Calculated properties

| crystal | space group | case | method | remark | result |
|---|---|---|---|---|---|
| Si0.5Ge0.5(100), with OH on each dimer's Si and H on its Ge, on alternate sides of the row | - | surface O atom (bonded to Si; accepting an H bond from N; 0.1 Å above the adsorbate-free surface's top heavy atom) beside reacted Sn(NMe2)4 (turned into C8H26N4Sn (with H2 from the slab, on Ge)), coverage 0.82 per nm² | r2SCAN on r2SCAN+rVV10 geometries | one random arrangement of the alloy; other products may be lower | ground-state partial charge on O from Bader analysis -1.50 e; Bader charge on O in the core-hole state, including the charge of the hole -0.89 e |
| non-crystalline In–Ga–Zn oxide with [In]:[Ga]:[Zn] = 5:1:3 | - | In atom (bonded to 5 O; to 6 O without the defect; 2.34 Å from the defect) at an O vacancy (charge 0; the missing O was bonded to 2 In and 2 Zn; nearest metals Zn at 1.6 Å, Zn at 1.7 Å, In at 2.0 Å, In at 2.3 Å and Ga at 3.3 Å) | HSE06 on r2SCAN geometries | such values missed their lab check, which had only other elements; a learned potential made the glass; the structure isn't a minimum in HSE06 | quadrupole coupling constant C_Q of ¹¹⁵In -170 MHz |
| MgAl2O4 spinel | Fd-3m | Se_O defect, using elemental reference phases for the atomic chemical potentials | rev-vdW-DF2 with HSE06 band edges | not checked against measurements | energy of defect formation with the Fermi level at the gap centre 7.04 eV; thermodynamically stable charge state at E_F = E_VBM + E_g/2 0.00 e |
| BaTiO3 | P4mm | tetragonal perovskite cell, (010) plane sheared in [101], only that shear stress nonzero | r²SCAN | in r2SCAN the structure is unstable, or nearly so, even before it's strained; the structure may change to another form before the highest stress | bond distance r_Ti–O (bond with the largest elongation, shear strain 31.5%) 3.658 Å; bond distance r_Ti–O (bond with the largest elongation, shear strain 35%) 3.785 Å; bond distance r_Ti–O (bond with the largest elongation, shear strain 35.9%) 3.817 Å |
| gaseous BBr3(CO) | - | name: tribromo(carbonyl)boron | G0W0@ωB97X-D3(BJ)//ωB97X-D3(BJ) | not checked against measurements | E_B of occupied level 9 (numbered from the HOMO, degenerate levels grouped) 21.7 eV; E_B of occupied level 10 (numbered from the HOMO, degenerate levels grouped) 24.1 eV; E_B of occupied level 11 (numbered from the HOMO, degenerate levels grouped) 25.5 eV; E_B of occupied level 12 (numbered from the HOMO, degenerate levels grouped) 37.9 eV |
| non-crystalline In-Ga oxide of metal composition In:Ga = 1:1 | - | O atom (neighbours In at 2.04 Å (which has 5 O), In at 2.10 Å (6 O), In at 2.11 Å (6 O)), pristine, quenched model 5, 1 eV broadening, energies calibrated against the measured ZnO peak | r2SCAN with half a core hole | such values missed their lab check; a learned potential made the glass | rising-edge energy at 0.25 Mb in the O K-edge absorption spectrum 531.48 eV; spectral centroid E_c of the oxygen K-edge absorption in the range 528 to 548 eV 538.61 eV; X-ray absorption peak energy E_p (O K edge, 1st of 2 peaks) 533.1 eV; position of the 2nd of 2 oxygen K-edge absorption peaks 538.2 eV |
| fluorinated monoclinic HfO2(-111), with 18.3 F per nm² | - | one impact of a neutral 25 eV He atom, incident along the normal, on a line that passes 1.14 Å from F 1.0 Å above the top and 1.30 Å from Hf 0.5 Å below the top, slab at 0 K, depths below the host's highest atom, negative above it | r2SCAN molecular dynamics | the total energy wasn't well conserved; one trajectory, not a mean | instantaneous projectile kinetic energy (t = 12.3 fs) 19.47 eV; instantaneous projectile kinetic energy (t = 14.4 fs) 19.34 eV; instantaneous projectile kinetic energy (t = 34.6 fs) 4.48 eV; instantaneous projectile kinetic energy (t = 43.3 fs) 8.89 eV; instantaneous projectile kinetic energy (t = 107.4 fs) 1.86 eV; instantaneous projectile kinetic energy (t = 182.8 fs) 1.09 eV |
| amorphous HfO2 on amorphous InGa3Zn2O8 | - | Ga atom (bonded to 3 O at 1.83 to 1.84 Å and 1 N at 1.87 Å; bonded to the added N; 6.8 Å into the amorphous InGa3Zn2O8 from the interface) at N on O's site with added H (charge 0; 4.9 Å into the amorphous InGa3Zn2O8 from the interface) in a stack | HSE06 ΔSCF | atoms' shifts narrowly missed their lab check; one small model of the interface; includes a wider rearrangement of the stack | ΔE_B(Ga 2p) relative to the same atom in the defect-free system -0.72 eV |
| clean β-Ga2O3(010) surface | - | Cl atom (in BCl2; bonded to B, and to Ga of the surface) of reacted BCl3 (split into BCl2 (on Ga and O) and Cl (on Ga)), adsorbate coverage of 0.73 per nm² | PBEsol ΔSCF on r2SCAN+rVV10 geometries | its lab check passed, but had no case like this; the surface is metastable, as it has a lower form; other products may be lower | Cl 2p3/2 BE (vs. E_vac of the adsorbate-free surface, one-point calibration to experiment) 205.75 eV |
| Si/Cu(100) penetration TS | - | Si coverage 1.7 nm⁻², path between the lowest-energy surface site and the lowest-energy site at 2.15–4.3 Å depth | rev-vdW-DF2 | a whole plane shifted sideways, so it may depend on the slab's size; the saddle leads to a state with a displaced host atom | signed vertical distance of Si above the clean slab's top atoms -3.89 Å; nearest-neighbor Si–Cu distance 2.14 Å; net Bader charge of Si 0.56 e |
| non-crystalline In-Zn oxide of metal composition In:Zn = 1:2 | - | In atom (neighbours O at 2.03, 2.06, 2.10, 2.17 and 2.36 Å; nearest metal Zn at 3.00 Å; 1.95 Å from the defect) at an O vacancy (charge +2; the missing O was bonded to 2 In and 2 Zn; nearest metals Zn at 1.9 Å, In at 1.9 Å, Zn at 2.0 Å, In at 2.5 Å and Zn at 3.0 Å) | LAK ΔSCF on r2SCAN geometries | not checked against measurements; a learned potential made the glass; without the cell's charged background, about 0.2 eV higher per unit of positive charge | In 3d core-level binding energy shift relative to the In average in the defect-free film 0.32 eV |
| hexagonal La2O3 | - | Al_La defect, charge -1, spin 1/2, about Cs symmetry, nucleus: La with 7 O at 2.35 to 2.70 Å, 8.62 Å from the atom with the most spin | r2SCAN on HSE06 geometries | the cell is far too small for this state | Voronoi spin population of the atom 0.004 electrons |